SevenNet-l3i5 (machine-learned potential) predicts that Sn₂GeSi₉ (space group No. 156) (uniaxial [0001] strain of +1.2%) has an energy relative to the unstrained structure of 1.019 meV/atom and a stress along the uniaxial loading direction (positive for tension) of 1.177 GPa.
GGA-PBEsol predicts that MnCu4In (space group F-43m) (+3% uniaxial strain along [110], other dimensions held) (remark: without LO-TO splitting) has a top zone-centre optical mode of 327 cm^-1.
MS1 gives Zn₃S₂Te (space group No. 44) (remark: doubtful) a directional harmonic mean hole mass ⟨1/m_h*⟩⁻¹ of 0.498 mₑ.
PET-OMat-S (machine-learned potential) gives Ge3SSe2 (space group C2/m) a lowest q = 0 optical phonon frequency ν_opt (minus sign if imaginary) of -122.2 cm^-1.